formula  space group  case  method  result  lab value
orthorhombic WMoSe4  Pmmn, No. 59  two-dimensional (2D) nanosheet, 2 layers  rev-vdW-DF2  E_vac − E_CBM 4.10 eV  -
trigonal Ga2CO  P3m1, No. 156  neutral interstitial Li, 36-atom cell, from the pure elements  PET-OMAD-S (machine-learned potential)  E_form -0.52 eV  -
CdZnS2  R3m  (11-20) surface, 5.9 Å film  GGA-PBEsol  ionization potential 5.93 eV  -
chalcopyrite silver aluminum telluride  -  -  GGA-PBE  a 6.409 Å; unit cell dimension c 12.24 Å; mass density 5.153 g/cm³; mean nearest-neighbour distance 2.698 Å; mean bond length at the Al site for 4-fold coordination 2.659 Å  a = 6.309, c = 11.85 Å (chalcopyrite, 298 K)